aqueous oxidation of the Si-Si bond of SiH(OSiH3)(SiH3)-SiH3 (a cluster model of silicon's native oxide) by H2O2 with F⁻, 3 further explicit waters, etchant at 1 mol/L, its parts already together, multistep oxidation
functional: ωB97M-V/SMD//B3LYP-D4
remark: this method missed its lab check; the change with temperature is unreliable
Gibbs energy barrier at 80 °C (largest rise from the reactants or any minimum reached first): 86.7 kJ/mol
log10 of the Eyring rate per bond in s⁻¹ (80 °C, 1 mol/L of preassociated etchant): 0.0

aqueous cleavage of the Si-N bond of Si(NH₂)₂(OH)-N(SiH₃)₂ (a cluster model of silicon nitride) by the HO₂⁻ anion with its O-O bond intact, 3 further explicit waters, etchant at 1 mol/L, associative path
functional: ωB97M-V/SMD//B3LYP-D4
remark: this method missed its lab check; the change with temperature is unreliable; ωB97M-V's Si-N barriers are far below those from measured etch rates
Gibbs energy barrier at 80 °C (largest rise from the reactants or any minimum reached first): 66.4 kJ/mol
log10 of the Eyring rate per bond in s⁻¹ (80 °C, 1 mol/L of etchant): 3.0